Computed values

## adsorbate-free Ir(111), As atom (bonded to 3 H, and to Ir of the surface) of intact adsorbed AsH3, coverage = 0.98/nm2
r2SCAN+rVV10 results
remark: at best metastable, as a reacted form is lower
bond length As-H: 1.50 Å
bond length As-Ir (to the surface): 2.37 Å
height above the adsorbate-free surface's top heavy atom: 2.5 Å